Simulation summary

formula	symmetry	functional	result
calcium aluminum titanium oxide (Ca3Al2TiO8)	P21, #4	r2SCAN	principal EFG component Vzz at the Ti site 3.41 ×10²¹ V/m²; η of the EFG at Ti 0.41; size of the Ti NMR quadrupolar coupling CQ 20.3 MHz; maximum titanium nuclear quadrupole resonance (NQR) frequency 4.29 MHz
CsPu(SO4)2	R-3	r²SCAN+U	principal EFG component Vzz at the Cs site 6.87 ×10²¹ V/m²; η of the EFG at Cs 0.12; size of the Cs NMR quadrupolar coupling CQ 0.570 MHz; maximum cesium nuclear quadrupole resonance (NQR) frequency 0.122 MHz; principal EFG component Vzz at the S site -2.84 ×10²¹ V/m²; η of the EFG at S 0.08
calcium rhodium silicide (CaRh4Si3)	P4/mmm, #123	r2SCAN	principal EFG component Vzz at the Ca site -2.64 ×10²¹ V/m²; η of the EFG at Ca 0.00; size of the Ca NMR quadrupolar coupling CQ 2.61 MHz; maximum calcium nuclear quadrupole resonance (NQR) frequency 0.559 MHz; principal EFG component Vzz at the Rh site -1.69 ×10²¹ V/m²; η of the EFG at Rh 0.62
lutetium rhodium oxide (Lu2Rh2O7)	Fd-3m, #227	r2SCAN	principal EFG component Vzz at the Lu site -26.3 ×10²¹ V/m²; η of the EFG at Lu 0.00; size of the Lu NMR quadrupolar coupling CQ 2218 MHz; maximum lutetium nuclear quadrupole resonance (NQR) frequency 475 MHz; principal EFG component Vzz at the Rh site -7.41 ×10²¹ V/m²; η of the EFG at Rh 0.00